Calculated properties

B1WC predicts that Rb2Na3Br5 in C2/m has a calculated smallest direct gap of 5.096 eV.
r2SCAN+D3(BJ) gives CsAgC2 in P42/mmc a calculated smallest direct gap of 2.618 eV.
r2SCAN+D3(BJ) predicts that ordered In0.75Ga0.25Se in R3m has a calculated smallest direct gap of 0.768 eV.
PBEsol predicts that AgNa5As2S8 in Pm (-0.75% uniaxial strain along [010]) has a calculated smallest direct gap of 1.632 eV.
HSE06+D3(BJ) predicts that C8H10ClN3O in P-1 has a calculated smallest direct gap of 3.803 eV.
r2SCAN gives Pb3CdS3Se in R3m a calculated smallest direct gap of 0.962 eV.
In the lab, Y2S3 (monoclinic, P21/m) shows a band gap of 2.58 eV. r2SCAN predicts that Y2S3 in Fddd has a calculated smallest direct gap of 2.260 eV.
HSE06 predicts that Sn2PbMgSe4 in P2/m (+1.8% shear strain between [100] and [010]) has a calculated smallest direct gap of 0.169 eV, an energy relative to the unstrained cell of 0.817 meV/atom and a shear stress of 0.589 GPa.
N12-SX gives ordered In0.25Al0.75S in P6_3mc (+2% biaxial strain in the (0001) plane) a calculated smallest direct gap of 3.020 eV.
DSH predicts that ordered GaSi0.5Ge0.5O3 in P31m (at 12 GPa) has a calculated smallest direct gap of 6.966 eV.
PBEsol gives vacancy-ordered double perovskite Cs2SnBr6 in Fm-3m a calculated smallest direct gap of 1.262 eV.
B1WC gives GaTlSSe in P3m1 (+2.25% uniaxial strain along [1-100]) a calculated smallest direct gap of 0.890 eV.
PBEsol gives GeSi2 in P-3m1 (+2.4% biaxial strain in the (0001) plane, other dimensions held) (remark: doubtful: the gap is so narrow that the bands may be crossed or inverted) a calculated smallest direct gap of 0.087 eV.
WC gives BaGe3O4 in P-62c (+1.6% biaxial strain in the (10-10) plane) a calculated smallest direct gap of 2.129 eV.
GW (G0W0 from r2SCAN) gives a sheet of Sn2SeTe (-1.2% biaxial strain in its plane) a calculated smallest direct gap of 0.809 eV.
LAK gives Al2YLaO6 in Imm2 a calculated smallest direct gap of 4.774 eV.
HSE06 gives thortveitite (scandium disilicate) in C2/m (at 10 GPa) a calculated smallest direct gap of 6.883 eV and a median energy of the optical transitions of 12.32 eV.
HSE06 predicts that Hg3BeS4 in R3m has a calculated smallest direct gap of 0.975 eV.
HSE06+D3 predicts that Si2HCl5 in P2_1/c (+3.6% uniaxial strain along [001]) has a calculated smallest direct gap of 6.202 eV.
HSE06 predicts that ordered InP0.75As0.25 in R3m has a calculated smallest direct gap of 0.998 eV and a hole mass (harmonic mean over directions) of 0.162 m_e.
r2SCAN0 predicts that CS2 (carbon disulphide) in Pa-3 (at 1.5 GPa) has a calculated smallest direct gap of 4.824 eV.
r2SCANh gives WSe2F2 in Cmcm a calculated smallest direct gap of 1.537 eV.
HSE06+D3 predicts that InScTe3 in Cmc2_1 (-1.5% uniaxial strain along [100]) has a calculated smallest direct gap of 1.352 eV, an energy relative to the unstrained cell of 1.341 meV/atom and a uniaxial stress, positive in tension of -0.829 GPa.
HSE06+D3 gives orthorhombic silicon disulfide in Ibam (-4.5% biaxial strain in the (010) plane, other dimensions held) a calculated smallest direct gap of 4.391 eV, a median energy of the optical transitions of 8.825 eV, an energy relative to the unstrained cell of 24.91 meV/atom and a mean in-plane stress, positive in tension of -3.537 GPa.